Computed values

We ran r2SCAN on Ba2CuF6 (space group I4/mmm) and found that its electrons per atom (filled shells, Ba 5p) is 5.9, its band centre from the valence band top (filled shells, Ba 5p) is -11.41 eV, its electrons per atom (filled shells, Cu 3d) is 9.1, its band centre from the valence band top (filled shells, Cu 3d) is -2.61 eV, its electrons per atom (filled shells, F 2p) is 5.8 and its band centre from the valence band top (filled shells, F 2p) is -4.23 eV.